We ran LAK on r2SCAN geometries on a Ga atom (bonded to 4 O; 3.07 Å from the defect) at an O vacancy holding one H (charge -1; as H on metal; the missing O was bonded to 2 In, 1 Ga and 1 Zn; nearest metals Ga at 2.1 Å, In at 2.1 Å, Zn at 2.5 Å, In at 2.5 Å and In at 3.6 Å) in amorphous In-Ga-Zn oxide (In:Ga:Zn = 3:2:1) (remark: such values missed their lab check; a learned potential made the glass; metals trap two of the electrons, and in HSE06 such forms are almost never as stable as charge +1; includes a lasting rearrangement of the glass) and found that its quadrupole coupling C_Q of ⁷¹Ga is -11.7 MHz.
When solute Mo atoms in TiSi<sub>2</sub> (No. 63) (Δμ<sub>i</sub> ≤ 0 and vacancy E<sub>f</sub> ≥ 0 as the only bounds on the rich limits, no limits from other compounds) is calculated with PBEsol on r2SCAN geometries (remark: not checked against measurements), the equilibrium activation energy of diffusion as an interstitial, from its most stable site (Ti-rich) is 5.46 eV and the equilibrium activation energy of diffusion as an interstitial, from its most stable site (Si-rich) is 6.73 eV.
We ran CCSD(T)//ωB97X-D3(BJ) on the ligand redistribution MoH<sub>2</sub>(O)Cl<sub>2</sub>(g) + AlH<sub>3</sub>(g) → MoH<sub>3</sub>(O)Cl(g) + AlH<sub>2</sub>Cl(g) (remark: not checked against measurements) and found that its reaction enthalpy at 298 K is -77.9 kJ/mol.
When MoTe<sub>2</sub> (2H polytype, P63/mmc) containing 5.4×10²⁰ Ta atoms per cm³ on 4.17% of its Mo lattice sites (layered bulk crystal, periodic neutral dopants, pristine r2SCAN+rVV10 cell, no SOC) is calculated with r2SCAN on r2SCAN+rVV10 geometries (remark: not checked against measurements; the sampled k-points may miss some valleys), the Fermi level below the valence band edge is 0.115 eV and the Fermi level below the conduction band edge is 0.976 eV.
We ran PBEsol on HSE06 geometries on a Ga dangling bond (backed by three N) with Ge in place of the Ga (charge +1; spin moment 1 μB; 0.7 Å into the GaN from the interface at the Ga face (0001) of GaN; nearest its centre are Ge at 0.0 Å, N at 1.9 Å and N at 1.9 Å) in a stack of SiO<sub>2</sub> on the polar planes of GaN (remark: atoms' shifts narrowly missed their lab check; one small model of the interface) and found that its initial-state O 1s binding-energy shift caused by the defect (one atom 3.2 Å from the defect's centre) is 0.65 eV, its initial-state Ga 2p binding-energy shift caused by the defect (one atom 3.3 Å from the defect's centre) is 0.63 eV, its initial-state N 1s binding-energy shift caused by the defect (one atom 3.3 Å from the defect's centre) is 0.49 eV, its initial-state O 1s binding-energy shift caused by the defect (one atom 3.3 Å from the defect's centre) is 0.51 eV and its initial-state O 1s binding-energy shift caused by the defect (one atom 3.4 Å from the defect's centre) is 0.51 eV.
We ran r2SCAN+rVV10//rev-vdW-DF2 on *CH<sub>3</sub>CNCH<sub>3</sub> → *CH<sub>3</sub>N + *CH<sub>3</sub>C on the Al-terminated (100) facet of NiAl (remark: not checked against measurements) and found that its reaction energy (each species adsorbed separately) is 0.11 eV.
We ran HSE06 on r2SCAN geometries on the nearest metal to an H on metal at an O vacancy holding two H (charge 0) in amorphous indium gallium zinc oxide with an atomic ratio of In:Ga:Zn = 2:1:1 (remark: such values missed their lab check, which had only other elements; a learned potential made the glass; some sites include a lasting rearrangement of the glass) and found that its size of the quadrupole coupling C_Q of ¹¹⁵In (mean over 8 sites where that is In) is 267 MHz, its size of the quadrupole coupling C_Q of ¹¹⁵In (lowest of 8 sites where that is In) is 121 MHz, its size of the quadrupole coupling C_Q of ¹¹⁵In (highest of 8 sites where that is In) is 398 MHz, its scatter (1σ) of the size of the quadrupole coupling C_Q of ¹¹⁵In (over 8 sites where that is In) is 90 MHz, its size of the quadrupole coupling C_Q of ¹¹⁵In (mean over the 5 sites where it's bonded to 4 O and 1 H) is 292 MHz and its size of the quadrupole coupling C_Q of ¹¹⁵In (mean over the 3 sites where it's bonded to 5 O and 1 H) is 224 MHz.
When the recoil ejection of HfF2 from the surface of rearranged form of bare monoclinic HfO2(001), then modified (O replaced by 2 F: 2.8 per nm²) (kick along the outward normal to the group HfF2 as a whole with ligands that it shared with its neighbours, which has 4 Hf-O and 2 F-Hf bonds to the surface and whose Hf lies 1.21 Å below the highest atom, 1.06 nm² cell at 0 K, one trajectory after a recoil of 21.6 eV, the departing fragment being the kicked atoms with any ligands that hung on them, less any that have broken away) is calculated with r2SCAN molecular dynamics, the magnetic moment within the departing fragment's atomic spheres (at 113.37 fs) is 0.00 μB, the magnetic moment within the departing fragment's atomic spheres (at 140.59 fs) is 0.00 μB, the magnetic moment within the departing fragment's atomic spheres (at 169.65 fs) is 0.00 μB and the magnetic moment within the departing fragment's atomic spheres (at 201.2 fs) is 0.00 μB.
When an In atom (bonded to 5 O; 2.61 Å from the defect) at interstitial H (charge -1; as a hydroxyl; nearest metals Ga at 2.5 Å, Ga at 2.6 Å, In at 2.6 Å, Ga at 2.8 Å and In at 2.8 Å) in amorphous InGaO_x (In/Ga = 1/2) is calculated with r²SCAN (remark: such values missed their lab check, which had only other elements; a learned potential made the glass; metals trap two of the electrons, and in HSE06 such forms are almost never as stable as charge +1; includes a lasting rearrangement of the glass), the quadrupole coupling C_Q of ¹¹⁵In is 183 MHz and the field-gradient asymmetry η is 0.58.
When NaCl-type AlN with 8.33% In and 8.33% Gd substitution on the cation sublattice (cell and ions relaxed to zero stress, single Al<sub>40</sub>In<sub>4</sub>Gd<sub>4</sub>N<sub>48</sub> SQS cell) is calculated with r2SCAN+rVV10, the mean Bader charge of Al is 2.52 e, the mean Bader charge of Gd is 1.89 e, the mean Bader charge of In is 1.70 e and the mean Bader charge of N is -2.40 e.
When the reaction SiHCl<sub>3</sub>* → SiCl<sub>3</sub>* + H* on Si-terminated IrSi(011) (axes b < a < c) precovered with 19.1 Ir per nm² (surface cell area 1.57 nm²) is calculated with harmonic transition-state theory on RPBE//rev-vdW-DF2 (remark: may be too fast, as any rise to the separated fragments isn't counted; further bonds break past the saddle), the log10 of the reaction probability per collision from the gas (300 °C) is -8.3.
We ran HSE on a pair made of substitutional yttrium on the zirconium site and substitutional lanthanum on the zirconium site in baddeleyite (ZrO<sub>2</sub>) (global-minimum configuration found for each charge state) (remark: the pair may not be bound; not checked against measurements) and found that its lowest principal value of the elastic dipole (positive if it expands the crystal) (charge -2, Fermi level at the valence band top) is 19.7 eV, its middle principal value of the elastic dipole (positive if it expands the crystal) (charge -2, Fermi level at the valence band top) is 28.9 eV and its highest principal value of the elastic dipole (positive if it expands the crystal) (charge -2, Fermi level at the valence band top) is 34.3 eV.
When a pair made of hydrogen at an interstitial site and substitutional silicon on the indium site in zinc-blende InP (No. 216) (charge +1, spin 1/2, about C3v symmetry, nucleus: P with 4 In at 2.55 to 2.56 Å, 8.67 Å from the atom with the most spin, mean of 3 alike) is calculated with PBEsol on HSE06 geometries (remark: this charge is never the stable one; the isotropic part lacks core polarization; in a test radical the isotropic part was over 25% off the all-electron value), the isotropic ³¹P hyperfine coupling a is 34.9 MHz and the axial ³¹P hyperfine coupling b (A∥ = a + 2b) is 5.28 MHz.
We ran HSE on F on O's site next to interstitial H in wurtzite ZnO (P63mc) (net spin 1 μB at charge +1 and 0 μB at charge 0) (remark: one charge is never the lowest (negative U); the pair isn't bound at some charges; such values missed their lab check) and found that its relaxation energy (charge +1, from the geometry of charge 0) is 1.06 eV and its relaxation energy (charge 0, from the geometry of charge +1) is 1.20 eV.
When CoPtO<sub>2</sub> (No. 166) is calculated with r²SCAN (remark: not checked against measurements), the product ρλ of resistivity and mean free path (constant mean free path, along a) is 14.7 ×10⁻¹⁶ Ω m², the product ρλ of resistivity and mean free path (constant mean free path, along c) is 33800 ×10⁻¹⁶ Ω m² and the product ρλ of resistivity and mean free path (constant mean free path, averaged over directions) is 22.1 ×10⁻¹⁶ Ω m².
When a surface W atom (bonded to O and 10 W, and to O of the adsorbate; 1.0 Å below the adsorbate-free surface's top heavy atom; one of 2 alike) beside the adsorbed product of the step MoO2Cl2 → MoO2Cl* + Cl* on (110) surface of tungsten with a 2×1 superstructure of oxygen in threefold hollows at half-monolayer coverage (θ = 0.88 nm⁻²) is calculated with PBEsol ΔSCF on r2SCAN+rVV10 geometries (remark: its lab check passed, but had no case like this; the product may have lower forms), the core-level W 4f7/2 binding energy (from the Fermi level, calibrated to one measured line) is 31.76 eV and the core-level W 4f7/2 binding-energy shift (relative to the substrate's own line) is 0.37 eV.